Calculated properties

Ti<sub>4</sub>AgIn<sub>3</sub> (I4/mmm) by DFT (r2SCAN) -> Fermi-level DOS projected onto Ti 3d orbitals (per eV per Ti atom) 0.55, Fermi-level DOS projected onto Ag 4d orbitals (per eV per Ag atom) 0.067, Fermi-level DOS projected onto In 5s orbitals (per eV per In atom) 0.006, Fermi-level DOS projected onto In 5p orbitals (per eV per In atom) 0.11
Mn<sub>3</sub>Fe<sub>2</sub> (R-3m) by DFT (r2SCAN) -> Fermi-level DOS projected onto Mn 3d orbitals (per eV per Mn atom) 0.60, Fermi-level DOS projected onto Fe 3d orbitals (per eV per Fe atom) 0.55
Hf<sub>3</sub>Zr<sub>2</sub>Mn (Cmmm) by DFT (r2SCAN) -> Fermi-level DOS projected onto Hf 5d orbitals (per eV per Hf atom) 0.29, Fermi-level DOS projected onto Zr 4d orbitals (per eV per Zr atom) 0.78, Fermi-level DOS projected onto Mn 3d orbitals (per eV per Mn atom) 0.28
La<sub>2</sub>MgSb<sub>4</sub> (P-4m2) by r2SCAN+rVV10 -> Fermi-level DOS projected onto La 5d orbitals (per eV per La atom) 0.16, Fermi-level DOS projected onto La 4f orbitals (per eV per La atom) 0.044, Fermi-level DOS projected onto Sb 5s orbitals (per eV per Sb atom) 0.016, Fermi-level DOS projected onto Sb 5p orbitals (per eV per Sb atom) 0.26
VMoIr<sub>2</sub> (P4/mmm) by DFT (r2SCAN) -> Fermi-level DOS projected onto V 3d orbitals (per eV per V atom) 1.03, Fermi-level DOS projected onto Mo 4d orbitals (per eV per Mo atom) 0.89, Fermi-level DOS projected onto Ir 5d orbitals (per eV per Ir atom) 0.52
MgHfCuIn (P4mm) by DFT (r2SCAN) -> Fermi-level DOS projected onto Hf 5d orbitals (per eV per Hf atom) 1.39, Fermi-level DOS projected onto Cu 3d orbitals (per eV per Cu atom) 0.16, Fermi-level DOS projected onto In 5s orbitals (per eV per In atom) 0.080, Fermi-level DOS projected onto In 5p orbitals (per eV per In atom) 0.30
RuIr<sub>3</sub> (I4/mmm) by DFT (r2SCAN) -> Fermi-level DOS projected onto Ru 4d orbitals (per eV per Ru atom) 0.94, Fermi-level DOS projected onto Ir 5d orbitals (per eV per Ir atom) 0.73
Sc<sub>2</sub>TiGa<sub>9</sub> (P4/mmm) by DFT (r2SCAN) -> Fermi-level DOS projected onto Sc 3d orbitals (per eV per Sc atom) 0.45, Fermi-level DOS projected onto Ti 3d orbitals (per eV per Ti atom) 0.99, Fermi-level DOS projected onto Ga 4s orbitals (per eV per Ga atom) 0.11, Fermi-level DOS projected onto Ga 4p orbitals (per eV per Ga atom) 0.19
AuSn2Bi (Cmcm) by r2SCAN+rVV10 -> Fermi-level DOS projected onto Au 5d orbitals (per eV per Au atom) 0.091, Fermi-level DOS projected onto Sn 5s orbitals (per eV per Sn atom) 0.090, Fermi-level DOS projected onto Sn 5p orbitals (per eV per Sn atom) 0.31, Fermi-level DOS projected onto Bi 6s orbitals (per eV per Bi atom) 0.031, Fermi-level DOS projected onto Bi 6p orbitals (per eV per Bi atom) 0.37
Pd<sub>2</sub>Cu<sub>5</sub>Al (Pbam) by DFT (r2SCAN) -> Fermi-level DOS projected onto Pd 4d orbitals (per eV per Pd atom) 0.17, Fermi-level DOS projected onto Cu 3d orbitals (per eV per Cu atom) 0.077, Fermi-level DOS projected onto Al 3p orbitals (per eV per Al atom) 0.37
Pd<sub>13</sub>Zn<sub>3</sub> (Amm2) by DFT (r2SCAN) -> Fermi-level DOS projected onto Pd 4d orbitals (per eV per Pd atom) 1.04, Fermi-level DOS projected onto Zn 3d orbitals (per eV per Zn atom) 0.007
Mg<sub>3</sub>RhCu<sub>2</sub>In<sub>3</sub> (P-62m) by DFT (r2SCAN) -> Fermi-level DOS projected onto Rh 4d orbitals (per eV per Rh atom) 0.45, Fermi-level DOS projected onto Cu 3d orbitals (per eV per Cu atom) 0.082, Fermi-level DOS projected onto In 5s orbitals (per eV per In atom) 0.11, Fermi-level DOS projected onto In 5p orbitals (per eV per In atom) 0.42